Crystal, Space group, System, Theory, Remark, Result
In3Se4, -, "neutral vacant indium site (Va(In)) (6-fold site) in a sheet, 28-atom cell", SCAN+rVV10, -, density of electronic states g(E) within roughly 0.4 eV on either side of the Fermi level 0.077 states/eV per atom
CaMg2Cu2, I4/mmm, -, r2SCAN meta-GGA, -, density of electronic states g(E) within roughly 0.4 eV on either side of the Fermi level 0.440 states/eV per atom
MnFeCoPd, P4mm, "(110)-oriented surface, 7.7 Å film", DFT (PBEsol), -, workfunction 4.7 eV
V4C2PS, P-6m2, "carbon-site nitrogen (N(C)), 1 in 8", HSE06 hybrid DFT, -, energy of substitution -0.5 eV
LiCrSe2, P-3m1, -, r2SCAN meta-GGA, -, net spin moment 0.8 μ_B/atom
InGa7P5As3, Cm, "neutral As vacancy (site 1 of 3), 32-atom cell", DFT (PBEsol), -, theoretical energy of the lowest unoccupied state relative to the highest occupied state 0.000 eV
Sr2Sn3O8, C2/m, "(110)-oriented surface, 5.6 Å film", HSE06 hybrid DFT, -, conduction band minimum below the vacuum level 2.8 eV
LaSc2In3, P4/mmm, "scandium-site manganese (Mn(Sc)), 1 in 8", v2-sregTM, -, density of electronic states g(E) within roughly 0.4 eV on either side of the Fermi level 0.737 states/eV per atom; spin polarisation near the Fermi level -0.87 %; net μ_spin per cell 4.401 μB; maximum local spin moment 3.692 μB
Ti2RhNiSb2, R3m, "neutral vacant nickel site (Va(Ni)), 24-atom cell", WC, -, density of electronic states g(E) within roughly 0.4 eV on either side of the Fermi level 0.625 states/eV per atom
SmBi2O4Cl, P4/mmm, -, HSE12, -, maximum local spin moment 4.968 μB
Ga12Sn3Sb6TeS2, Fmm2, -, r2SCAN meta-GGA, -, enthalpy of formation -0.2 eV atom⁻¹
WAl12, Im-3, "aluminum-site lithium (Li(Al)), 1 in 48", HSE06 hybrid DFT, -, density of electronic states g(E) within roughly 0.4 eV on either side of the Fermi level 0.302 states/eV per atom
Ba2PdAg3Ga4, P-4m2, -, PET-MAD-S 1.6 (machine-learned potential), -, average volume per atom 23 Å^3/atom
La2Pd3AuSb4, P-4m2, "neutral gold antisite on the lanthanum site (Au(La)), 30-atom cell, from the pure elements", rMS-RPBEl, doubtful: it includes the strain energy of another functional's geometry, E_f 4.4 eV
VNb2TaO8, Imm2, -, r2SCAN meta-GGA, not the ground state, unit cell dimension a 6.708 Å; cell length b 6.761 Å; unit-cell parameter c 6.112 Å; ρ_calc 6.538 g/cc; mean nearest-neighbour distance 1.996 Å; closest atom–atom distance 1.959 Å
Zr3S4Te2, P3m1, "neutral S vacancy (site 2 of 4), 36-atom cell, from the pure elements", rev-vdW-DF2, doubtful: it includes the strain energy of another functional's geometry, E_f 4.1 eV
δ-WN, P-6m2, "F substituting for N, 12.5% F", r2SCAN meta-GGA, -, density of electronic states g(E) within roughly 0.4 eV on either side of the Fermi level 0.408 states/eV per atom
MgZrZn2, -, "(110)-oriented film, about 12 Å thick, with Ag for the outermost Mg", DFT (PBEsol), -, workfunction 4.4 eV
cubic potassium hexafluorogermanate, -, "(110)-oriented surface, 5.8 Å film", DFT (PBEsol), -, surface energy 0.1 J/m^2
Y2SSeH2, P-3m1, "neutral S-on-Se antisite, 54-atom cell, from the pure elements", SCAN+rVV10, doubtful: it includes the strain energy of another functional's geometry, E_f -0.5 eV
CoNi, Pnma, "(001)-oriented surface, 9.9 Å film", HSE06 hybrid DFT, -, net spin moment 1.4 μ_B/atom
YPd5Si, P4/mmm, "neutral vacant silicon site (Va(Si)), 28-atom cell, from the pure elements", DFT (PBEsol), -, E_f 4.4 eV
Ca2PtAu, Fm-3m, "neutral vacant platinum site (Va(Pt)), 32-atom cell, from the pure elements", r2SCAN meta-GGA, -, E_f 1.6 eV
Ni4Au2Cu2Ag, Cm, -, HISS, -, net spin moment 0.4 μ_B/atom
Ta3Nb13, Amm2, "W substituting for Ta (next to 6 Nb and 2 Ta), 1 in 6", r2SCAN+SOC, -, density of electronic states g(E) within roughly 0.4 eV on either side of the Fermi level 1.307 states/eV per atom
Cu7Ge, Immm, -, DFT (PBEsol), -, density of electronic states g(E) within roughly 0.4 eV on either side of the Fermi level 0.296 states/eV per atom
silver nitrate, P21212, "(001)-oriented surface, 5.1 Å film", DFT-LDA, doubtful: it includes the strain energy of another functional's geometry, surface energy 0.3 J/m^2
ordered Mg0.25Hg0.75Te, R3m, "(11-20)-oriented surface, 9.2 Å film", HSEsol, -, theoretical band gap 1.6 eV
rubidium tetrachloromanganate(II), I4/mmm, "chlorine-site oxygen (O(Cl)) (next to 1 Mn), 1 in 16", HSE06 hybrid DFT, -, energy of substitution 2.0 eV
Zn6SeTe5, Cm, "neutral vacant tellurium site (Va(Te)) (site 5 of 5), 36-atom cell, from the pure elements", WC, doubtful: it includes the strain energy of another functional's geometry, E_f 3.1 eV
Co4B6O13, I-43m, "oxygen-site sulfur (S(O)) (4-fold site), 1 in 26", SCAN+rVV10, not the ground state, net μ_spin per cell 24 μB; maximum local spin moment 2.684 μB
KHgC2N2I, Cmcm, "Ba substituting for K, 1 in 6", PET-MAD-S 1.6 (machine-learned potential), -, energy of substitution -2.7 eV